When RhSiSe (space group Pbca) is calculated with r2SCAN+rVV10, the formation energy is -0.67 eV/atom.
When Au₃InO₆ (space group C2/m) is calculated with DFT (r2SCAN), the formation energy is -0.60 eV/atom.
When BaO (space group F4̄3m) is calculated with DFT (r2SCAN), the formation energy is -2.66 eV/atom. In the lab, BaO (Fm-3m) shows a formation enthalpy of -553.5 kJ/mol.
When Cs2CdGeSe4 (space group C2/c) is calculated with r2SCAN+rVV10, the formation energy is -0.99 eV/atom.
We ran DFT (r2SCAN) on ScZrTc₄ (space group P3̄m1) and found that its formation energy is -0.34 eV/atom.
When Si (space group Imma) is calculated with DFT (r2SCAN), the formation energy is 0.04 eV/atom.
We ran DFT (r2SCAN) on K2TaSbO6 (space group R3) and found that its formation energy is -2.30 eV/atom.
When PbZrO3 (space group R3c) is calculated with r2SCAN+rVV10, the formation energy is -2.76 eV/atom.
When InSbO3 (space group Pnma) is calculated with r2SCANh, the formation energy is -1.49 eV/atom.
We ran DFT (PBEsol) on MoO2 (space group Pbcn) and found that its formation energy is -1.98 eV/atom. In the lab, MoO2 (monoclinic, P21/c) shows a formation enthalpy of -590 kJ/mol (298 K).
When HoRuGe (space group Pnma) is calculated with DFT (r2SCAN), the formation energy is -0.79 eV/atom.
When CsSi8H (space group P21/m) is calculated with DFT (r2SCAN), the formation energy is -0.01 eV/atom.
When Sc₃P₂S (space group P3̄m1) is calculated with DFT (r2SCAN), the formation energy is -1.90 eV/atom.
When Ag₂CuO₄ (space group I4₁/a) is calculated with r2SCAN+U, the formation energy is -0.27 eV/atom.
We ran DFT (r2SCAN) on TlLa₂I₂ (space group R3̄m) and found that its formation energy is -1.21 eV/atom.
We ran DFT (r2SCAN) on Zn₃SeS₂ (space group Cmc2₁) and found that its formation energy is -0.93 eV/atom.
When CrF₂ (space group P4₂/mnm) is calculated with DFT (r2SCAN), the formation energy is -2.66 eV/atom. When CrF2 (P21/c) is measured, the formation enthalpy is -778 kJ/mol (298 K).
When Na₃NbO₄ (space group I4̄3m) is calculated with DFT (r2SCAN), the formation energy is -2.43 eV/atom.
When zinc-blende GeC is calculated with hybrid DFT (HSE06), the formation energy is 0.39 eV/atom.
We ran r2SCAN+rVV10 on KAu3SnSi2Te6 (space group P312) and found that its formation energy is -0.25 eV/atom.
When KNaGa2Sb8 (space group Pmn21) is calculated with r2SCAN+rVV10, the formation energy is -0.26 eV/atom.
When CoNi₂Ga₂Ge (space group Cmmm) is calculated with DFT (r2SCAN), the formation energy is -0.29 eV/atom.
We ran DFT (PBEsol) on Ta2Si (space group I4/mcm) and found that its formation energy is -0.61 eV/atom. As measured, Ta2Si (I4/mcm) has a formation enthalpy of -30 kcal/mol (298 K).
When LaAcAl2O6 (space group P4/mmm) is calculated with hybrid DFT (HSE06), the formation energy is -3.42 eV/atom.
When TlCu3In6SiTe13 (space group P1) is calculated with r2SCAN+rVV10, the formation energy is -0.32 eV/atom.
When TaMoNiBe₃ (space group R3m) is calculated with DFT (r2SCAN), the formation energy is -0.30 eV/atom.
When Ba₅O₄ (space group I4/mmm) is calculated with optB86b-vdW, the formation energy is -2.40 eV/atom.
When PdAu₃H (space group P4/mmm) is calculated with DFT (PBEsol), the formation energy is -0.05 eV/atom.
When Mn₃Fe₄Co₈Ni (space group Pm3̄m) is calculated with DFT (r2SCAN), the formation energy is -0.17 eV/atom.
We ran DFT (r2SCAN) on Lu5YN6 (space group C2/m) and found that its formation energy is -2.04 eV/atom.
When ZnIn₂SiAs₄ (space group I4̄2m) is calculated with DFT (r2SCAN), the formation energy is -0.31 eV/atom.
We ran DFT (r2SCAN) on Pt₄CuInBi₃ (space group P6̄m2) and found that its formation energy is -0.26 eV/atom.